Calculated properties

Q: What does r2SCAN+rVV10 give for AlBiPo [R-3m]?
A: The net magnetic moment μ is 0.00 μ_B/atom.